Computed values

Task: estimate the PET-OMAD-S (machine-learned potential) result for ZnCu₆Ge [P-6m2] (+1% strain applied along the [0001] axis).
Answer: strain energy 0.641 meV per atom and tension-positive uniaxial stress 1.671 GPa